Simulation summary

With DD-RSH-CAM, we obtain for Si incorporated on the N sublattice in tetragonal NaTaN<sub>2</sub> (I-42d, tetragonal) (substituted fraction x = 1/16) a computed highest occupied to lowest unoccupied eigenvalue gap of 1.699 eV, a net spin magnetisation per cell of 1 μB and a maximum site-projected spin moment of 0.219 μB. Calculations on rhombohedral Na<sub>2</sub>HfI<sub>6</sub> (R-3, rhombohedral) with DFT-LDA yield a computed lowest direct bandgap of 2.130 eV. Calculations on the tetragonal EuPdGe<sub>3</sub> (100) surface (I4mm, tetragonal) (6.6 Å thick) with HISS yield a total magnetic moment per atom of 1.4 Bohr magnetons per atom. With DFT (PBEsol), we obtain for Sn incorporated on the Ga sublattice in L12 ScGa<sub>3</sub> (substituted fraction x = 1/24) (remark: doubtful) a DOS near E<sub>F</sub> (about ±0.4 eV) of 0.349 states/eV per atom.